monoclinic HfO2, complex of a substitutional Lu impurity at the Hf site and a substitutional C impurity at the O site, S = 1/2 center of charge +2 and roughly C1 symmetry, on the O site coordinated by 3 Hf at 2.08 Å on average
functional: r²SCAN on HSE06 geometries
summed spin population Σρ(C): 0.54 electrons
summed spin population Σρ(Hf): 0.17 electrons
summed spin population Σρ(Lu): 0.00 electrons
summed spin population Σρ(O): 0.29 electrons

alpha-quartz SiO2 (P3221), complex of the O vacancy and a substitutional Mg impurity at the Si site, total spin moment of 0 μB in the 0 charge state and 1 μB in the -1 charge state, with a metastable structure in the 0 charge state
functional: DD-r²SCAN
remark: it has rearranged away from the named sites
(-1/0) CTL above the VBM: 5.84 eV
(-1/0) CTL below the CBM: 4.74 eV